compound & case & theory & remark & pairing energy (positive if bound) for Sn_In[+] + V_In[0] ⇌ (Sn_In–V_In)[+] [eV] \\
\hline
c-indium oxide & Sn–vacancy defect pair (Sn_In–V_In) & HSE06 & the host may rearrange around Sn_In–v_In(+1) & 0.43 \\